First-principles data

MGGAC run on scandium tin telluride (ScSnTe) (space group P4/nmm), (101) surface plane, 11.1 Å thin film (remark: doubtful) finished: near-Fermi-level density of states (DOS, window half-width ≈ 0.2 eV) = 0.228 states/eV per atom
PBEsol run on intermetallic Ca₃Mg₂Al₇ (space group C2/m), (100) surface plane, 9.2 Å thin film (remark: doubtful) finished: near-Fermi-level density of states (DOS, window half-width ≈ 0.2 eV) = 0.479 states/eV per atom
PBEsol run on U₄N₄I₃Cl (space group I4mm) finished: formation energy = -1.47 eV atom⁻¹
HSE12s run on zinc nitride (ZnN₆) (space group P1) finished: calculated widest gap in the density of states around E_F = 5.158 eV, calculated electronic gap between occupied and empty levels = 5.158 eV
PBEsol run on barium indium lead phosphide (Ba₂InPbP) (space group P2₁/m), (010) surface plane, 4.7 Å thin film finished: E_vac − E_VBM = 2.56 eV
r2SCAN-L run on strontium ruthenium phosphide (SrRu₂P₂) (space group I4/mmm), neutral boron at an interstitial site, 25-atom simulation cell, with respect to the elemental phases (remark: doubtful: it includes the strain energy of another functional's geometry) finished: formation energy E_f = 1.34 eV
PET-OMAD-S (machine-learned potential) run on intermetallic TaNb₂Mo₉ (space group Immm) finished: bulk modulus = 237 GPa
PBEsol run on magnesium cadmium mercury oxide (MgCd₃HgO₅) (space group Cm) (remark: doubtful: the cell and its end members may not have kept one structure) finished: mixing enthalpy with respect to I4/m MgCd₄O₅ and I4/m MgHg₄O₅ = 6.830 meV per atom